[r2SCAN meta-GGA] InGaZnO4 (amorphous, low density, 5.53 g/cm³), 96 O atoms, undefected host, quenched structure no. 6 (remark: such values missed their lab check; a learned potential made the glass): mean size of the quadrupole coupling C_Q of ¹⁷O (over all) = 4.01 MHz, mean size of the quadrupole coupling C_Q of ¹⁷O (over the 56 bonded to 3 metals) = 4.96 MHz, mean size of the quadrupole coupling C_Q of ¹⁷O (over the 39 bonded to 4 metals) = 2.62 MHz
[HSE06 on r²SCAN geometries] amorphous 2:1:1 indium-gallium-zinc oxide, 99 O atoms, undefected host, quenched structure no. 3 (remark: such values missed their lab check; a learned potential made the glass): mean size of the quadrupole coupling C_Q of ¹⁷O (over all) = 3.73 MHz, mean size of the quadrupole coupling C_Q of ¹⁷O (over the 45 bonded to 3 metals) = 4.85 MHz, mean size of the quadrupole coupling C_Q of ¹⁷O (over the 54 bonded to 4 metals) = 2.80 MHz
[r²SCAN with semicore states] amorphous 1:1:2 indium-gallium-zinc oxide, 90 O atoms, undefected host, quenched structure no. 5 (remark: such values missed their lab check; a learned potential made the glass): mean size of the quadrupole coupling C_Q of ¹⁷O (over all) = 3.67 MHz, mean size of the quadrupole coupling C_Q of ¹⁷O (over the 42 bonded to 3 metals) = 4.86 MHz, mean size of the quadrupole coupling C_Q of ¹⁷O (over the 48 bonded to 4 metals) = 2.62 MHz
[r²SCAN with semicore states] amorphous 3:1:2 indium-gallium-zinc oxide, 96 O atoms, undefected host, quenched structure no. 4 (remark: such values missed their lab check; a learned potential made the glass): mean size of the quadrupole coupling C_Q of ¹⁷O (over all) = 3.32 MHz, mean size of the quadrupole coupling C_Q of ¹⁷O (over the 34 bonded to 3 metals) = 4.63 MHz, mean size of the quadrupole coupling C_Q of ¹⁷O (over the 61 bonded to 4 metals) = 2.61 MHz